| compound | case | functional | remark | ΔEB(O 1s, initial state) with respect to the pristine-film O average [eV] | ΔEB(O 1s, initial state) with respect to the same site in the defect-free cell [eV] |
|---|---|---|---|---|---|
| amorphous In-Ga-Zn oxide (In:Ga:Zn = 1:3:2) | O atom (bonded to 2 In, 1 Ga and 1 Zn; 3.86 Å from the defect) at an O vacancy (charge 0; the missing O was bonded to 1 In, 1 Ga and 1 Zn; nearest metals Zn at 1.7 Å, In at 2.0 Å, Ga at 2.6 Å, Zn at 3.2 Å and Ga at 3.6 Å) | r2SCAN | not checked against measurements; a learned potential made the glass; with the core hole its sign may differ | 0.23 | -0.21 |